First-principles data

| crystal | symmetry | system | functional | result | experiment |
|---|---|---|---|---|---|
| ReVAsP | P3m1 | at 1.5 GPa | DFT-PBEsol | cell length a 3.165 Å; c lattice constant 6.462 Å; crystal density 10.16 g/cm3; average nearest-neighbor distance ⟨dNN⟩ 2.388 Å; mean bond length between the Re site and its 6 nearest neighbours 2.478 Å | - |
| trigonal W₃MoS₃Se₅ | P3m1 | - | PBE+D3(BJ) | cell length a 3.231 Å; c lattice constant 25.07 Å; crystal density 8.344 g/cm3; average nearest-neighbor distance ⟨dNN⟩ 2.472 Å | - |
| orthorhombic Er₄Mn₁₃B₄ | Cmmm | - | DFT-PBE | cell length a 12.40 Å; length of lattice vector b 12.89 Å; c lattice constant 3.901 Å | - |
| wurtzite GaN | P6₃mc | -0.5% biaxial strain in the (0001) plane | DFT-PBEsol | cell length a 3.166 Å; c lattice constant 5.196 Å; crystal density 6.167 g/cm3; average nearest-neighbor distance ⟨dNN⟩ 1.939 Å; shortest Ga–neighbor distance in the first coordination shell 1.939 Å; largest Ga–ligand distance in the first coordination shell 1.950 Å | unstrained GaN (P63mc): a = 3.18, c = 5.16 Å, density = 6.15 g/cm³ (298 K) |
| monoclinic ZrTi₂O₆ | C2 | +0.75% biaxial strain in the (100) plane | DFT-PBEsol | cell length a 10.30 Å; length of lattice vector b 5.772 Å; c lattice constant 6.455 Å; crystal density 2.448 g/cm3; average nearest-neighbor distance ⟨dNN⟩ 1.824 Å; shortest Zr–neighbor distance in the first coordination shell 1.955 Å | unstrained ZrTi2O6 (srilankite, Pbcn): density = 4.77 g/cm³ |
| orthorhombic Sr₄Fe₆MoO₁₆ | Fmm2 | - | PBE+U | cell length a 14.16 Å; length of lattice vector b 14.21 Å; c lattice constant 10.10 Å | - |
| trigonal Ga₆SbAs₅ | P3m1 | +3% biaxial strain in the (11-20) plane | DFT-PBEsol | cell length a 4.138 Å; c lattice constant 20.72 Å; crystal density 5.065 g/cm3; average nearest-neighbor distance ⟨dNN⟩ 2.509 Å; shortest Sb–neighbor distance in the first coordination shell 2.596 Å; largest Sb–ligand distance in the first coordination shell 2.719 Å | - |
| orthorhombic CoAgSi₂ | Pmn2₁ | at 6 GPa | DFT-PBEsol | cell length a 3.103 Å; length of lattice vector b 5.643 Å; c lattice constant 6.040 Å; crystal density 7.002 g/cm3; average nearest-neighbor distance ⟨dNN⟩ 2.318 Å | - |
| tetragonal Au₃In₃N₂Sb₂ | P4mm | at 1 GPa | DFT-PBEsol | cell length a 4.292 Å; c lattice constant 10.76 Å; crystal density 10.11 g/cm3; average nearest-neighbor distance ⟨dNN⟩ 2.375 Å; shortest Sb–neighbor distance in the first coordination shell 3.028 Å; largest Sb–ligand distance in the first coordination shell 3.790 Å | - |
| WMo4 | I4/mmm | - | DFT-PBE | cell length a 2.649 Å; c lattice constant 23.15 Å; crystal density 11.60 g/cm3; average nearest-neighbor distance ⟨dNN⟩ 2.649 Å | - |
| trigonal Cd₂ZnS₂Se | P3m1 | - | DFT-PBEsol | cell length a 4.053 Å; c lattice constant 20.21 Å; crystal density 5.005 g/cm3; average nearest-neighbor distance ⟨dNN⟩ 2.469 Å; shortest S–neighbor distance in the first coordination shell 2.424 Å; largest S–ligand distance in the first coordination shell 2.526 Å | - |
| monoclinic CuMnHf₂F₁₁ | C2/m | - | PBE+U | cell length a 9.081 Å; length of lattice vector b 6.994 Å; c lattice constant 7.826 Å; conventional unit-cell parameter β 116.9 deg | - |
| orthorhombic Ag₃As | Pmm2 | -2% biaxial strain in the (001) plane | DFT (r2SCAN) | cell length a 2.928 Å; length of lattice vector b 4.599 Å; c lattice constant 5.259 Å; crystal density 9.345 g/cm3; average nearest-neighbor distance ⟨dNN⟩ 2.841 Å; shortest As–neighbor distance in the first coordination shell 2.830 Å | - |
| monoclinic TaNbN₂ | Cm | -2% biaxial strain in the (010) plane | DFT (r2SCAN) | cell length a 16.55 Å; length of lattice vector b 3.320 Å; c lattice constant 5.570 Å; crystal density 9.828 g/cm3; average nearest-neighbor distance ⟨dNN⟩ 2.047 Å; shortest Nb–neighbor distance in the first coordination shell 2.031 Å | - |
| In3GaSe3S | P3m1 | +0.75% biaxial strain in the (0001) plane | PBE+D3(BJ) | cell length a 3.955 Å; c lattice constant 16.37 Å; crystal density 5.116 g/cm3; average nearest-neighbor distance ⟨dNN⟩ 2.593 Å; shortest S–neighbor distance in the first coordination shell 2.551 Å; largest S–ligand distance in the first coordination shell 2.551 Å | - |
| tetragonal LaBiGa₂O₆ | P4/mmm | at 10 GPa | DFT-PBE | cell length a 3.845 Å; c lattice constant 7.679 Å; crystal density 8.534 g/cm3; average nearest-neighbor distance ⟨dNN⟩ 2.078 Å; shortest Bi–neighbor distance in the first coordination shell 2.719 Å; largest Bi–ligand distance in the first coordination shell 2.720 Å | - |
| tetragonal CuGeO₂ | P4/nmm | at 2.5 GPa | DFT-PBE | cell length a 3.761 Å; c lattice constant 7.989 Å; crystal density 4.943 g/cm3; average nearest-neighbor distance ⟨dNN⟩ 2.033 Å; shortest Cu–neighbor distance in the first coordination shell 1.957 Å; largest Cu–ligand distance in the first coordination shell 1.957 Å | - |
| TiYO3 | P3m1 | at 20 GPa | DFT-PBE | cell length a 3.429 Å; c lattice constant 5.281 Å; crystal density 5.705 g/cm3; average nearest-neighbor distance ⟨dNN⟩ 2.079 Å; shortest O–neighbor distance in the first coordination shell 1.964 Å; largest O–ligand distance in the first coordination shell 2.826 Å | - |
| monoclinic ScGa₄Al₃N₈ | Pm | -2% uniaxial strain along [100] | DFT (r2SCAN) | cell length a 5.416 Å; length of lattice vector b 3.213 Å; c lattice constant 10.39 Å; crystal density 4.747 g/cm3; average nearest-neighbor distance ⟨dNN⟩ 1.916 Å; shortest Sc–neighbor distance in the first coordination shell 2.011 Å | - |
| orthorhombic AlWMo | Imm2 | at 4 GPa | DFT-PBE | cell length a 2.685 Å; length of lattice vector b 4.253 Å; c lattice constant 8.119 Å; crystal density 10.99 g/cm3; average nearest-neighbor distance ⟨dNN⟩ 2.664 Å; shortest Mo–neighbor distance in the first coordination shell 2.653 Å | - |
| rhombohedral BiSbTe₃ | R3m | at 4 GPa | DFT-PBEsol | cell length a 4.291 Å; c lattice constant 27.66 Å; crystal density 8.058 g/cm3; average nearest-neighbor distance ⟨dNN⟩ 3.071 Å; shortest Sb–neighbor distance in the first coordination shell 3.051 Å; largest Sb–ligand distance in the first coordination shell 3.073 Å | - |
| monoclinic FeTaO₄ | P2₁/c | +2.4% uniaxial strain along [100] | DFT-PBE | cell length a 5.755 Å; length of lattice vector b 4.693 Å; c lattice constant 5.658 Å; crystal density 7.248 g/cm3; average nearest-neighbor distance ⟨dNN⟩ 1.996 Å; shortest Fe–neighbor distance in the first coordination shell 2.023 Å | - |
| monoclinic CdZn₂O₃ | Cm | +2% uniaxial strain along [010] | DFT-PBEsol | cell length a 12.29 Å; length of lattice vector b 3.387 Å; c lattice constant 7.906 Å; crystal density 6.103 g/cm3; average nearest-neighbor distance ⟨dNN⟩ 2.001 Å; shortest Zn–neighbor distance in the first coordination shell 1.935 Å | - |
| hexagonal V₉Co₃Ge₇ | P6̄ | - | DFT-PBE | cell length a 9.227 Å; c lattice constant 3.540 Å | - |